When rhombohedral CuIr3Y2 (R-3m) is calculated with r²SCAN, the E_form is -0.7 eV/atom.
We ran HSE on monoclinic NiRbCsCl4 (P21/m) and found that its calculated min. direct gap is 3.91 eV.
We ran r²SCAN on tetragonal Os2SrLi2O7 (I4/mmm) and found that its average Bader volume of Li is 3.1 Å3, its average Bader volume of Sr is 15.2 Å3, its average Bader volume of Os is 10.6 Å3 and its average Bader volume of O is 13.0 Å3.
We ran r²SCAN on orthorhombic AgYS2 (Pnma) and found that its EFG V_zz (Ag) is -11.2 ×10²¹ V/m², its electric field gradient asymmetry η at the silver nucleus is 0.37, its EFG V_zz (Y) is -1.38 ×10²¹ V/m² and its electric field gradient asymmetry η at the yttrium nucleus is 0.52.
We ran HSE on monoclinic ZrRb2Si2O7 (P21/m) and found that its calculated band gap is 6.3 eV.
When cubic AlMn4Ti (F-43m) is calculated with r²SCAN, the nearest-neighbour Mn–Mn distance is 2.39 Å, the nearest-neighbour Mn–Al distance is 2.83 Å and the nearest-neighbour Ti–Mn distance is 2.84 Å.
When orthorhombic Co3Rb2S4 (Ibam) is calculated with r²SCAN, the net magnetic moment μ is 0.0 μB per atom.
We ran r2SCAN+rVV10 shifted to the HSE06 gap on trigonal tin(II) bromide iodide (P3m1) and found that its n(E ⊥ c) at 589 nm is 2.75 and its refractive index at 589 nm for light polarized along c is 2.64.
When tetragonal TaRh3Sr8O16 (I-4) is calculated with r²SCAN, the total DOS at the Fermi energy calculated with SOC is 0.26 per eV per atom.
We ran r²SCAN on hexagonal Sn3Ir2RhSc3 (P-62m) (remark: metallic, and in good metals electrons carry most of the heat) and found that its ratio of bulk modulus to shear modulus is 2.38, its P-wave velocity V_P is 4.69 km/s, its transverse sound velocity is 2.43 km/s, its Debye-averaged speed of sound is 2.73 km/s, its θ_D is 306 K and its minimum phonon thermal conductivity is 0.76 W/(m K).
When cubic Ga4W (Im-3m) is calculated with r²SCAN, the ratio of absorption cross-section to particle volume for a small sphere suspended in water at wavelengths of 400 to 700 nm is 9.2 μm²/μm³ and the ratio of absorption cross-section to particle volume for a small sphere suspended in water at wavelengths of 700 to 1350 nm is 3.3 μm²/μm³.
When orthorhombic MnTaP (Pnma) is calculated with r²SCAN, the size of the spin moment per manganese atom with spin-orbit interaction included is 2.31 μB.
We ran r²SCAN on tetragonal InCoFe2N (P4/mmm) and found that its EFG V_zz (In) is -0.58 ×10²¹ V/m², its electric field gradient asymmetry η at the indium nucleus is 0.00, its abs(C_Q) for In is 10.8 MHz, its highest nuclear quadrupole resonance frequency of indium is 1.79 MHz, its EFG V_zz (N) is 1.27 ×10²¹ V/m² and its electric field gradient asymmetry η at the nitrogen nucleus is 0.00.
We ran r2SCAN+rVV10 on cubic As5Se8 (F-43m) and found that its real part of the dielectric constant at a wavelength of 633 nm is 12 and its absorptive part ε_2 of the complex permittivity for 633 nm light is 12.
We ran r²SCAN on tetragonal AlAu4La2Si3 (P-4m2) and found that its ρλ product along the least favorable axis is 29.3 ×10⁻¹⁶ Ω m².
When BaBi2As2 (R-3m) is calculated with HSE, the calculated band gap is 0.0 eV.
When rhombohedral SnZr2N (R-3m) is calculated with r²SCAN, the Zr 4d electron count per atom (filled states) is 2.8, the occupied Zr 4d band centre relative to E_F is -3.03 eV, the Sn 5s electron count per atom (filled states) is 1.4, the occupied Sn 5s band centre relative to E_F is -7.90 eV, the Sn 5p electron count per atom (filled states) is 2.8 and the occupied Sn 5p band centre relative to E_F is -3.40 eV.
We ran r2SCAN+U on rhombohedral Ni5Mg3O8 (R-3m) and found that its basal-plane hole effective mass is 2.1 m₀ and its hole effective mass along the c axis is 1.5 m₀.
We ran r2SCAN+U on orthorhombic U3O7F (Amm2) and found that its calculated band gap is 1.7 eV.
When tetragonal In8Mn4Ca (I4/mmm) is calculated with r²SCAN, the nearest-neighbour Mn–In distance is 2.86 Å and the nearest-neighbour Ca–In distance is 3.23 Å.
When monoclinic BiSrF7 (P21/m) is calculated with r²SCAN, the abs(C_Q) for Bi is 36.6 MHz and the highest nuclear quadrupole resonance frequency of bismuth is 6.00 MHz.
When orthorhombic ordered TiGe1.5Si0.5 (C2221) is calculated with r²SCAN, the DOS at the Fermi level is 0.35 per eV per atom.
When BaMg4Zn2 (Cmmm) is calculated with r²SCAN, the width of the hyperbolic region is 0.00 eV and the average interband ε₂ between 800 and 2500 nm is 37.
We ran r²SCAN on monoclinic Ta4CTe5 (C2/m) and found that its DOS at the Fermi level is 0.32 per eV per atom.